Computed values

Formula & System & Method & Remark & Median over 5 cells of the minimum solution energy (relative to the free gas, negative if bound) [eV] & ΔE$_{sol}$ with ZPE (most stable site, relative to the free gas, < 0 if bound, median of 5 cells) [eV] \\
\hline
HfAl$_{2}$O$_{5}$ in the amorphous state & one Ne atom & r2SCAN+rVV10 & not checked against measurements; a learned potential made the glass & 0.48 & 0.52 \\